Computed values

| Formula | Space group | System | Method | Remark | Result |
|---|---|---|---|---|---|
| MoMn2Al(110) slab | Fm-3m | 4.1 Å thick layer | DFT-LDA | doubtful | calculated energy gap 0.0 eV |
| BaGaSbF(100) slab | P4/nmm | 4.8 Å thick layer | GGA-PBEsol | - | electron work function 3.6 eV |
| Ti3InN2 | P63/mmc | neutral H interstitial, 48-atom cell, from the pure elements | DFT-LDA | doubtful: it includes the strain energy of another functional's geometry | formation energy E_f 0.0 eV |
| URh2B2C | Fmmm | - | PBEsol+SOC | - | density of electronic states g(E) within roughly 0.4 eV on either side of the Fermi level 0.914 states/eV per atom; maximum local spin moment 1.425 μB; max. abs. orbital moment on a single atom 2.074 μB |
| CdHgTe2 | I-42d | (110) surface, 11.5 Å film | GGA-PBEsol | - | EA 4.2 eV |
| Sc4FeRh3(100) slab | I4/mmm | 8.9 Å thick layer | HSE | - | calculated energy gap 0.0 eV |
| Ba3SiO5 | I4/mcm | Zn substituting for Si, 1 in 4 | r2SCAN+rVV10 | - | substitution energy 8.9 eV |
| Pd5ZnSe | P4/mmm | S substituting for Se, 1 out of 4 | HISS | - | density of electronic states g(E) within roughly 0.4 eV on either side of the Fermi level 0.206 states/eV per atom |
| Mg4TiSiO8 | C2/m | - | B1WC | - | calculated maximum gap around the Fermi energy 4.268 eV; calculated E_LUMO − E_HOMO 4.268 eV |
| RhPtNiAl3 | P4mm | - | GGA-PBEsol | - | density of electronic states g(E) within roughly 0.4 eV on either side of the Fermi level 0.389 states/eV per atom |
| TiWSi4 | C2/m | - | DFT-LDA | - | density of electronic states g(E) within roughly 0.4 eV on either side of the Fermi level 0.442 states/eV per atom |
| Ge2SeTe | R3m | - | MACE-MPA-0 (machine-learned potential) | - | formation energy from the elements -0.2 eV/atom |